Simulation summary

cubic ScAl (Pm-3m), Cu substitutional on Al / optB86b-vdW on r2SCAN geometries (remark: not checked against measurements) / defect formation energy of dissolved Cu, chemical potentials fixed by bulk Cu and bulk Al: 0.37 eV